compound; symmetry; case; theory; remark; result
Mg3CdTe4; P-43m; As on Cd's site, an ordered alloy; DD-RSH-CAM; a further charge may be stable; highest stable charge q 1 e
ZnS, layered hexagonal, buckling suppressed by constraint, Cd dopant on 41.7% of cation sites; -; zero pressure, one Zn28Cd20S48 SQS; r²SCAN; not checked against measurements; energy difference from the wurtzite phase, E − E_wurtzite 278.0 meV per formula unit
α-cristobalite SiO2(101) with a single-silanol density of 4.9 nm⁻²; -; band of the O-H stretch of hydrogen-bonded OH bonded to Hf and Si (one mode per cell) at the reacting site before the step O-HfCl3* + Me2NNH2 → O-HfCl2(NHNMe2)* + HCl (earlier: HfCl4 binds at O-H and loses Cl as HCl), 1.6 nm² per periodic cell; r2SCAN+rVV10; such values missed their lab check in r2SCAN+rVV10; "harm. freq. 3537 cm^-1; harmonic frequency with H replaced by D 2576 cm^-1"
hydroxylated α-Al2O3 substrate, (0001) face, bridging OH site density 15.3 nm⁻²; -; "reaction (O)2AlEt* + H2O → (O)2Al(OH)* + C2H6 (co-reactant's ligand exchange; following O-H* + AlEt3 → O-AlEt2* + C2H6 and then O-H* + O-AlEt2* → (O)2AlEt* + C2H6; the grafted Al is bonded to two O and one OH of the surface), in-plane supercell area 1.37 nm²"; r2SCAN+rVV10; -; "Al-O bond length of the newly formed bond in the product 1.73 Å; H-O bond length of the newly formed bond in the product 0.97 Å"
the aqueous oxidation of the Ge-H bond of GeH2(SiH3)-H (a cluster model of SiGe) by H2O2 with HCl; -; 3 further explicit waters, etchant at 1 mol/L, its parts already together, one-step oxidation; r2SCAN-D4/SMD//B3LYP-D4; "this method missed its lab check; the change with temperature is unreliable; B3LYP-D4 and ωB97M-V disagree, so the saddle may be misplaced; ωB97M-V's barriers for Ge and SiGe are far above those from measured etch rates"; decadic logarithm of the Eyring–Polanyi rate per bond in s⁻¹ at 80 °C with the pre-formed etchant complex at 1 mol dm⁻³ 0.6
bare rutile TiO2(110); -; ordered monolayer of the thiol C10H5F17S (R-SH → RS* + H*, R = 1H,1H,2H,2H-perfluorodecyl, H* on a surface anion), 2.09 molecules per nm², 2 per cell; rev-vdW-DF2; "this kind of calculation missed its lab check; sensitive to the slab's thickness; such changes were mostly too negative"; work function shift relative to the uncoated surface, from the vacuum potential step in the absence of band bending -0.09 eV
amorphous Ga-Zn oxide (Ga:Zn = 2:1); -; O atom (neighbours Ga at 1.85 Å (which has 5 O), Ga at 1.94 Å (5 O), Ga at 1.97 Å (5 O)), defect-free, quenched sample 2, 1 eV broadening, energy scale calibrated to ZnO's measured peak; r2SCAN with a full core hole; "not checked against measurements; a learned potential made the glass"; "O K-edge XANES peak height (absolute cross section, peak 1 of 3) 1.25 Mb; σ_peak (O K-edge, 2nd of 3 peaks) 0.73 Mb; maximum cross-section of the 3rd of 3 peaks in the O K-edge absorption spectrum 0.66 Mb"
RhAl; Pm-3m; dissolved Ti, rich limits set by the pure elements or spontaneous vacancies, ignoring other compounds; PBEsol on r2SCAN geometries; "the same calculation in r2SCAN missed its lab check; this route is in doubt"; "equilibrium Ea for Rh-vacancy-assisted diffusion from the ground-state site, Rh-rich 9.42 eV; activation energy for Rh-vacancy-mediated diffusion at equilibrium under Al-rich conditions, referenced to the most stable site 3.61 eV"
gaseous CrOBr2; -; name: dibromooxochromium; G0W0@ωB97X-D3(BJ)//ωB97X-D3(BJ); not checked against measurements; "ionisation energy of occupied level 7, counted from the highest, degenerate levels grouped 12.2 eV; ionisation energy of occupied level 8, counted from the highest, degenerate levels grouped 12.8 eV; ionisation energy of occupied level 9, counted from the highest, degenerate levels grouped 12.9 eV; ionisation energy of occupied level 10, counted from the highest, degenerate levels grouped 13.3 eV; ionisation energy of occupied level 11, counted from the highest, degenerate levels grouped 14.8 eV; ionisation energy of occupied level 12, counted from the highest, degenerate levels grouped 14.9 eV"
HfZrO4 (hafnium zirconium oxide); Pc; scandium substituting for hafnium, polar orthorhombic phase, Hf and Zr in alternate (001) planes, charge 0, spin 1/2, about C1 symmetry, nucleus: O with 1 Sc at 2.16 Å, 1 Hf at 2.25 Å and 1 Zr at 2.27 Å, with the most spin; HSE; a lower, rearranged state exists; "¹⁷O principal hyperfine coupling constant (smallest in magnitude) 75.1 MHz; ¹⁷O principal hyperfine coupling constant (middle by magnitude) 76.2 MHz; ¹⁷O principal hyperfine coupling constant (largest in magnitude) -292 MHz; core spin-polarisation contribution to A_iso(¹⁷O) 105 MHz"
gaseous PtCp2; -; name: bis(cyclopentadienyl)platinum; B2GP-PLYP-D3(BJ)//ωB97X-D3(BJ); not checked against measurements; "vertical IP 6.71 eV; EA_vert 0.13 eV; AEA (anion rearranges) 1.03 eV; VDE of the rearranged anion 1.64 eV"
reaction Ru(EtCp)* → Ru* + (EtCp)* on Al/Ru-terminated RuAl(110); -; -; harmonic transition-state theory on rev-vdW-DF2; "this method missed its lab check on barriers; DFT didn't follow the whole path"; "base-10 logarithm of the forward reaction rate constant in s⁻¹ at 200 °C -7.8; base-10 logarithm of the forward reaction rate constant in s⁻¹ at 300 °C -4.1; base-10 logarithm of the forward reaction rate constant in s⁻¹ at 400 °C -1.5; log10 of the reverse rate constant in s⁻¹ at 300 °C, per site at unit coverages 4.4"
gas-phase protolysis Ru(acac)2(CO)2 + HCOOH → Ru(HCOO)(acac)(CO)2 + Hacac; -; Hacac: acetylacetone (enol), acac: acetylacetonate; r2SCAN-D4 on a saddle from the learned potential OrbMol-v2; "not checked against measurements; DFT didn't confirm this saddle"; Eel(TS) − ΣE_el(isolated reactants) for the singlet path 30.3 kJ/mol
Mg at the Ir(111)/TiN(111) coincidence interface with N-terminated TiN; -; most energetically favourable site, 1 impurity atom per 1.02 nm², cell matching 16:13, misorientation 13.9°, strain on TiN 0.8%/0.8%; r²SCAN; an idealized interface, with no sites tried inside the TiN; "distance from the Mg solute to the nearest N atom 2.14 Å; distance from the Mg solute to the nearest Ir atom 2.61 Å; Bader charge of solute Mg 1.68 e; V_Vor(Mg solute) 14.1 Å3"
amorphous indium-zinc oxide (5:1 In:Zn); -; "O atom (of a hydroxyl; neighbours In at 2.14 Å (which has 4 O), In at 2.20 Å (5 O), In at 2.58 Å (6 O); H at 1.002 Å; 1.0 Å from the defect) at an O vacancy holding two H (charge +2; as one H on metal and a hydroxyl; the missing O was bonded to 3 In; nearest metals In at 1.9 Å, In at 2.2 Å, In at 2.7 Å, In at 3.1 Å and In at 3.3 Å)"; LAK on r2SCAN geometries; "such values missed their lab check; a learned potential made the glass"; "¹⁷O quadrupolar coupling constant C_Q -4.05 MHz; electric-field-gradient (EFG) asymmetry η 0.49"
Al–Cl bond cleavage (Al(CH3CH(CH2)CH3)3Cl* → Al(CH3CH(CH2)CH3)3* + Cl*) on the Al/Ir termination of IrAl(110); -; -; RPBE//rev-vdW-DF2; "a bond is so stretched that an adsorbate may be little more than its pieces; the saddle has no imaginary mode on a rigid slab; the barrier may be too low, as DFT didn't follow the whole path"; energy barrier for the surface reaction from the adsorbed initial state 0.46 eV